DFT results

r²SCAN+rVV10 predicts that Br1 Fr6 I5 in No. 12 has an I 5p electron count per atom (filled states) of 5.7, an occupied I 5p band centre relative to the VBM of -0.28 eV, a Br 4p electron count per atom (filled states) of 5.8 and an occupied Br 4p band centre relative to the VBM of -0.73 eV.

DFT (r2SCAN) predicts that Cu2 In2 Mg1 S5 in No. 8 has a Cu 3d electron count per atom (filled states) of 9.8, an occupied Cu 3d band centre relative to the VBM of -1.71 eV, an In 5s electron count per atom (filled states) of 1.0, an occupied In 5s band centre relative to the VBM of -7.47 eV, an In 5p electron count per atom (filled states) of 1.5 and a S 3p electron count per atom (filled states) of 4.9.